[r2SCAN+rVV10] trigonal CaMg2N2(0001) on top of tetragonal MgF2(100), fit 2: work of separation = 0.638 J/m², shortest distance across = 2.02 Å, interface dipole = -0.842 eV
[r²SCAN] MgPd/amorphous SiO2 interface (remark: a learned potential made the glass): effective work function = 3.50 eV, work function of the parted electrode = 3.43 eV, unrelaxed work of separation = 1.17 J/m²
[r2SCAN+rVV10 with HSE06 band edges] Pm-3m FeCo(110) on Ia-3 AgSbF6(110) (remark: this method failed a lab check: a barrier's change between two metals on one substrate): electron barrier = 0.859 eV, hole barrier = 2.48 eV
[a dielectric-dependent hybrid+SOC] β-Al0.25In0.25Ga1.5O3/β-Ga2O3 heterojunction grown on β-Al0.25In0.25Ga1.5O3(010) (remark: this method failed a lab check: barrier for holes): hole barrier from the first layer into the second = 0.00445 eV
[r2SCAN+rVV10] P42/nmc ZrO2(100) on R-3m Cs2O(0001), fit 2: work of separation = 1.18 J/m², shortest distance across = 1.99 Å, interface dipole = 4.16 eV
[r2SCAN+rVV10 with HSE06 band edges] WSi2N4/ZnPS3 vdW heterojunction: electron barrier from the lower sheet into the upper = 0.381 eV
[HSE06+SOC] Ge/Si0.375Ge0.5Sn0.125 on Ge(001): electron barrier from the first layer into the second = -0.0137 eV, hole barrier from the first layer into the second = 0.105 eV, calculated first layer's gap = 0.716 eV, calculated second layer's gap = 0.807 eV
[r2SCAN+rVV10 with HSE06 band edges] P63/mmc MoS2(0001) on P21/c La2Si2O7(011): valence offset (film less substrate) = 0.216 eV, conduction offset (film less substrate) = -5.29 eV
[r2SCAN+rVV10] P6322 Ni3N(11-21) on Fm-3m Cu(110), fit 3: work of separation = 3.38 J/m², shortest distance across = 1.97 Å, contact potential = 0.581 eV
[r2SCAN+rVV10] Im-3m Cr(100) on P63mc BeO(10-10) (remark: this method failed a lab check: work of separation): work of separation = 1.06 J/m²
[r2SCAN+rVV10] fcc Rh(111) on top of cubic Sc2O3(100) (remark: this method failed a lab check: work of separation): work of separation = 1.36 J/m²
[r2SCAN+rVV10] Ccce AuSn4(010) on P4/mmm Sr2Nb5O9(001): work of separation = 1.02 J/m², shortest distance across = 3.38 Å, contact potential = 2.60 eV
[r2SCAN+rVV10 with HSE06 band edges] cubic YPt3(100)/rhombohedral AgInO2(01-12) interface (remark: this method failed a lab check: a barrier's change between two metals on one substrate): electron barrier = -0.0748 eV, hole barrier = 1.69 eV
[r2SCAN+rVV10 with HSE06 band edges] cubic CaO(100)/tetragonal AlInP2(100) [zincblende (110)]: valence offset (film less substrate) = -2.12 eV, conduction offset (film less substrate) = 1.00 eV
[r²SCAN] Sc3Si5/AlGaAs2(001) contact: interface energy = 0.254 J/m²
[r2SCAN+rVV10] rhombohedral Cs2O(0001) on top of monoclinic ScTaO4(010): work of separation = 0.354 J/m², shortest distance across = 3.27 Å, interface dipole = -1.18 eV
[r2SCAN+rVV10] cubic CoSi2(111) on top of orthorhombic ScAlN2(110) [wurtzite (10-10)] (remark: this method failed a lab check: work of separation): work of separation = 1.92 J/m²
[r2SCAN+rVV10 with HSE06 band edges] fcc Pb(100)/cubic RbCl(100) interface (remark: this method failed a lab check: a barrier's change between two metals on one substrate): electron barrier = 2.57 eV, hole barrier = 3.73 eV
[a dielectric-dependent hybrid+SOC] LaY0.25Al0.75O3/NaSb0.25Nb0.75O3 heterojunction grown on SrTiO3(001) (remark: this method failed a lab check: barrier for electrons): electron barrier from the first layer into the second = -2.67 eV
[r2SCAN+rVV10 with HSE06 band edges] Ag(001)/YF3(010) (β-YF3 structure) stack: electron barrier = 3.48 eV
[r2SCAN+rVV10] P63/mmc PtSb(10-10) on Pa-3 MgTe2(110) (remark: this method failed a lab check: work of separation): work of separation = 0.786 J/m²
[r2SCAN+rVV10] R-3m SrCN2(01-12) on I-42d AgInTe2(001): work of separation = 0.188 J/m², shortest distance across = 2.78 Å, interface dipole = -0.498 eV
[r2SCAN+rVV10] rhombohedral InSe(0001) on top of rhombohedral RbHoSe2(11-20), fit 2: work of separation = 0.261 J/m², shortest distance across = 3.27 Å, interface dipole = 0.308 eV
[r2SCAN+rVV10] β′-TaRu(101) on top of orthorhombic PtO2(100): shortest distance across = 1.88 Å, interface dipole = -2.28 eV